Computed values

Formula	System	Theory	Remark	Decadic logarithm of the uptake rate ratio r(Ru(0001))/r(HfO₂) at 150 °C	Decadic logarithm of the uptake rate ratio r(Ru(0001))/r(HfO₂) at 250 °C	Decadic logarithm of the uptake rate ratio r(Ru(0001))/r(HfO₂) at 350 °C
bare Ru(0001) versus amorphous HfO2 with 6.7 OH per nm²	initial uptake of tetrakis(dimethylamido)hafnium after the inhibitor 3-hexyne (100 Pa; a full layer wherever it stays), precursor at 10 Pa	transition-state theory on rev-vdW-DF2//r²SCAN+rVV10 (no better than guessing on published processes)	this method missed its lab check on sticking probabilities; first steps on ideal surfaces, not a film's selectivity; one patch of a glass that a learned potential made; this approach missed its lab check on selectivity; uptake on Ru(0001) is rough	-24.3	-21.7	-19.7